Calculated properties

| Compound | Space group | System | Method | Remark | Result |
|---|---|---|---|---|---|
| Ru(0001) surface covered by disordered RuO$_{2}$ with 3.8 OH/nm² (Ru native-oxide model) | - | reaction Ru(tmm)(CO)3 → Ru(tmm)(CO)2* + CO (Ru(tmm)(CO)3 = tricarbonyl(trimethylenemethane)ruthenium) at a full inhibitor layer of butanethiol (bound by BuSH + OH* → C4H9S* + H2O; 3.8 per nm²), less one molecule per cell,, 1.57 nm² supercell, gas pressure 10 Pa | transition-state theory on optB88-vdW//r2SCAN+rVV10 | not checked against measurements; a spectator ligand has slipped on or left its metal; an unconfirmed saddle; its electronic state is in doubt; one patch of a glass that a learned potential made; the reference layer relaxed to a lower form; with estimated vibrations | log10(k/s⁻¹) from the adsorbed state at 250 °C -12.1 |
| PdNiAs | P$\bar{6}$2m | r2SCAN-optimized geometry | HSE06 + Boltzmann transport with a constant mean free path | the same calculation in r2SCAN missed its lab check | ordinary low-field Hall coefficient R$_{H}$ for B ∥ a at 295 K (negative for electrons) 1.10 ×10⁻¹⁰ m³/C; low-field ordinary R$_{H}$ (295 K, H ∥ c) -1.28 ×10⁻¹⁰ m³/C; orientation-averaged normal Hall coefficient at 295 K (low field, negative for n-type conduction) 0.307 ×10⁻¹⁰ m³/C |
| monoclinic ZrO$_{2}$ | - | In at the Zr position ($\mathrm{In_{Zr}}$), lowest-energy configuration for each charge state | HSE06 | not checked against measurements | ΔE$_{f}$ (q = -1, E$_{F}$ = E$_{VBM}$) at a hydrostatic volume change ΔV/V$_{0}$ = -1.5% 61 meV; ΔE$_{f}$ (q = -1, E$_{F}$ = E$_{VBM}$) at a hydrostatic volume change ΔV/V$_{0}$ = +1.5% -49 meV; strain-induced shift in formation energy under -2% in-plane biaxial strain on (001), q = -1, E$_{F}$ = E$_{VBM}$ 171 meV; strain-induced shift in formation energy under +2% in-plane biaxial strain on (001), q = -1, E$_{F}$ = E$_{VBM}$ -128 meV; ΔE$_{f}$ (q = -1, E$_{F}$ = E$_{VBM}$) at -1% strain under uniaxial stress along [100] 47 meV; ΔE$_{f}$ (q = -1, E$_{F}$ = E$_{VBM}$) at +1% strain under uniaxial stress along [100] -47 meV |
| Sc–N bond cleavage in Sc(OH)$_{2}$(H$_{2}$O)-NHSc(OH)$_{2}$(H$_{2}$O) (a cluster model of ScN) by F⁻ in aqueous solution | - | 3 additional explicit water molecules, 1 M etchant, pathway in which the metal first binds the incoming group | PBE0-D3(BJ)/SMD//B3LYP-D4 | this method missed its lab check; the metal has fewer neighbors than in many solids, so may react far more easily than its film; the metal may hold too few waters; ωB97M-V's barriers on metals are below measured ones; forms with a further bridge, which can be much lower, were left out | maximum Gibbs energy rise from the reactants or any minimum to a later transition state at 25 °C 39.4 kJ mol⁻¹; log10 of the reaction rate per bond in 1/s from the Eyring equation at 25 °C with 1 M etchant 5.9 |
| SiO$_{2}$(101) (α-cristobalite, 4.9 single silanols/nm²) | - | band of the symmetric C-H stretch of CH2 bonded to two C (one mode per cell) at the reacting site after the step O-H* + Si(nPr)(OMe)3 → O-Si(nPr)(OMe)2* + MeOH, simulation cell of 1.6 nm² | r2SCAN+rVV10 | such values missed their lab check in r2SCAN+rVV10; the product may have lower forms | harmonic frequency 3020 1/cm; anharmonic wavenumber estimated from a Morse potential 2892 1/cm; ν̃_harm with H replaced by ²H 2198 1/cm |
| YCI | C2/m | crystal structure from r2SCAN, cell edges b, a, c in order of increasing length | LAK + Boltzmann transport with a constant relaxation time | the same calculation in r2SCAN missed its lab check on Hall coefficients for a constant mean free path; without dispersion, so weakly bound layers or chains may lie too far apart; so anisotropic that a polycrystal's value can lie far from the mean; numerically unsure, as it hardly conducts in one direction | orientation-averaged normal Hall coefficient at 295 K (low field, negative for n-type conduction) 13.1 ×10⁻¹⁰ m³/C |
| amorphous InGaZnO4 of low density (5.53 g/cm³) | - | Ga atom (bonded to 4 O; 2.54 Å from the defect) at interstitial H (charge -1; as H on metal; nearest metals Ga at 1.5 Å, Ga at 2.5 Å, Ga at 2.6 Å, Zn at 3.2 Å and Ga at 3.4 Å) | LAK on r2SCAN geometries | such values missed their lab check; a learned potential made the glass; usually not the lowest form at this charge; includes a lasting rearrangement of the glass; the sign means little, as η is near 1 | ⁷¹Ga quadrupolar coupling constant C_Q -19.4 MHz |
| silver adatom on copper (111) | - | - | RPBE | the same calculation in r2SCAN+rVV10 missed its lab check on metal adatoms | adatom binding energy relative to the free atom (negative = bound) -1.846 eV |
| beta-Si$_{3}$N$_{4}$ | P6$_{3}$/m | Zn at the Si position ($\mathrm{Zn_{Si}}$), charge -1, spin 1/2, about Cs symmetry, nucleus: N with 3 Si at 1.73 to 1.77 Å, 2.85 Å from the atom with the most spin, mean of 2 alike | HSE06 | - | p contribution to the site's PAW-sphere spin magnetisation 0.052 electrons |
| Pb-doped polar orthorhombic ZrO$_{2}$ (Pca2₁) with Pb on 3.12% of cation sites and charge-compensating vacancies on 1.56% of O sites | - | zero external stress, one special quasi-random Zr$_{31}$PbO$_{63}$ cell, domain-wall-free switching with interchange of the spacer and polar layers | r2SCAN+rVV10 | - | cell volume per cation at the saddle point 34.25 Å^3; calculated band gap (at the transition state) 3.39 eV |
| intrinsic (111) stacking fault in compositionally disordered zinc-blende CdTe$_{0.5}$Se$_{0.5}$ | - | before any segregation | PBEsol on r2SCAN geometries | the same calculation in r2SCAN missed its lab check | excess energy of the fault per unit area 7.0 mJ/m² |
| gaseous pyridazine | - | - | binary-encounter-Bethe (BEB) theory on Hartree-Fock orbitals with an ωB97M-V threshold | not checked against measurements | total electron-impact ionization cross section at 70 eV 11.2 Å²; total electron-impact ionization cross section at 100 eV 11.1 Å²; total electron-impact ionization cross section at 200 eV 8.99 Å²; total electron-impact ionization cross section at 500 eV 5.37 Å²; total electron-impact ionization cross section at 1000 eV 3.28 Å² |
| gas-phase reaction TaCl4(OEt) → TaCl3(OEt) + Cl | - | - | PBE0-D3(BJ) | - | reactant Ta-Cl distance to the leaving group 2.345 Å; overall Wiberg-Mayer bond order between the leaving ligand and the rest of the complex 0.86; relaxed force constant of the bond that breaks 197 N/m; sum of Bader atomic charges over the leaving ligand in the reactant -0.59 e; electronic dissociation energy to unrelaxed fragments 464 kJ mol⁻¹ |
| gas-phase reaction MoO2Br2 + SiF(OH)(OSiH3)2 → MoO(OSiF(OSiH3)2)(OH)Br2 | - | second reactant: a molecular model of a silanol beside a fluoride; surface modeled: silica | transition-state theory with Eckart tunneling on ωB97M-V//ωB97X-D3(BJ) | not checked against measurements | log10(k$_{∞}$/k$_{coll}$) at 100 °C -16.9; log10(k$_{∞}$/k$_{coll}$) at 200 °C -15.2; log10(k$_{∞}$/k$_{coll}$) at 300 °C -14.0; log10(k$_{∞}$/k$_{coll}$) at 400 °C -13.1 |
| V2AlC | P63/mmc | H trapped at a vacancy of C | RPBE on rescaled r2SCAN geometries | not checked against measurements | common logarithm of the vacancy content per matrix atom that puts half of the H in H–vacancy complexes at 100 °C -15.8; common logarithm of the vacancy content per matrix atom that puts half of the H in H–vacancy complexes at 400 °C -8.8; common logarithm of the vacancy content per matrix atom that puts half of the H in H–vacancy complexes at 800 °C -5.6 |
| bare Co(0001) | - | Si atom (in SiH; bonded to H, and to 3 Co of the surface) of reacted SiH2I2 (split into SiH (on Co), H (on Co) and 2 × I (on Co)), coverage 1.19 per nm² | r2SCAN ΔSCF on r2SCAN+rVV10 geometries | its lab check passed, but had no case like this; other products may be lower | Si 2p3/2 core-level binding energy (CLBE, Fermi-level reference, aligned to one measured peak) 98.85 eV |
| H_i in a-Ga-Zn-O (Ga:Zn = 1:5) | - | 150-atom model no. 3 | DD-PBE0 + transition-state theory with r2SCAN prefactors | a learned potential made the glass; the activation energy is too high, to judge by measurements | log D (base 10, D in cm²/s) at 100 °C with E$_{F}$ pinned at the CBM and trapping in the -1 charge state -15.2; log D (base 10, D in cm²/s) at 200 °C with E$_{F}$ pinned at the CBM and trapping in the -1 charge state -12.2; log D (base 10, D in cm²/s) at 300 °C with E$_{F}$ pinned at the CBM and trapping in the -1 charge state -10.4; log D (base 10, D in cm²/s) at 400 °C with E$_{F}$ pinned at the CBM and trapping in the -1 charge state -9.1 |
| the gas-phase dissociative ionization e⁻ + Rh(CO)(CNMe) → Rh(CO) + CNMe⁺ + 2 e⁻ | - | CNMe: methyl isocyanide | PBE0-D3(BJ)//ωB97X-D3(BJ) | not checked against measurements | thermodynamic threshold energy at 0 K 13.05 eV |
| m-HfO$_{2}$ | - | H–H complex ($\mathrm{H_{i}}$–$\mathrm{H_{i}}$), lowest-energy configuration for each charge state | HSE06 | the pair may not be bound; it may have changed its form; not checked against measurements | (+2/0) charge transition level above the VBM at +2% biaxial strain in the (001) plane 3.470 eV |
| Si$_{2}$N$_{2}$O (amorphous) | - | reaction Si-N + HBr → Si-Br + H-N of one molecule with one Si-N bond, at the bond site of the lowest-energy saddle point identified | r2SCAN+rVV10 | barely checked against measurements; a learned potential made the glass; probably about 0.2 eV too low, to judge by coupled cluster on molecules; the molecule may have easier ways to react; the attacked bond doesn't fully break | activation energy E$_{a}$ from the lowest-energy pre-reaction state at the bond 0.21 eV |
| reactant complex for WCl$_{5}$ + SiH$_{3}$NHSiH$_{3}$ → W(N(SiH$_{3}$)$_{2}$)Cl$_{4}$ + HCl in the gas phase | - | doublet; second reactant: a molecular model of an imide bridge; surface modeled: silicon nitride | PBE0-D3(BJ)//ωB97X-D3(BJ) | not checked against measurements; strong spin-orbit coupling is left out | ΔH_298 with respect to the isolated reactants -76.1 kJ mol⁻¹ |
| wurtzite GaN doped with 33.3% Yb on the cation sites | - | σ = 0, single SQS configuration, Ga$_{32}$Yb$_{16}$N$_{48}$ | r2SCAN+rVV10 | - | average volume per cation 25.90 Å^3; axial ratio 1.562; mean wurtzite internal parameter u 0.3887 |
| LiSr2Ge3 | Fmmm | r2SCAN structure, axes a < b < c | LAK + Boltzmann transport with a constant mean free path | the same calculation in r2SCAN missed its lab check; the mean Hall coefficient's sign depends on the scattering that is assumed; so anisotropic that a polycrystal's value can lie far from the mean | ordinary low-field Hall coefficient R$_{H}$ for B ∥ a at 295 K (negative for electrons) -17.3 ×10⁻¹⁰ m³/C; low-field ordinary Hall constant at 295 K for a field applied along the b direction (positive if hole-like) -32.9 ×10⁻¹⁰ m³/C; low-field ordinary R$_{H}$ (295 K, H ∥ c) 40.5 ×10⁻¹⁰ m³/C; orientation-averaged normal Hall coefficient at 295 K (low field, negative for n-type conduction) -3.23 ×10⁻¹⁰ m³/C |
| AlN (amorphous) | - | reaction Al-N + NH3 → Al-NH2 + H-N of one molecule with one Al-N bond, at one 2.06 Å bond picked for a low transition state, with the attacked Al bonded to 5 N, and the leaving N to 4 Al at angles of 99°, 116° and 137° to the bond, in the product | r2SCAN+rVV10 | a learned potential made the glass; other bonds change too | Bader charge on the attacked Al atom 2.43 e; net Bader charge on the departing N -2.08 e; net atomic charge of the molecule's N from Bader analysis -1.60 e; Bader charge on the transferred H atom 0.42 e |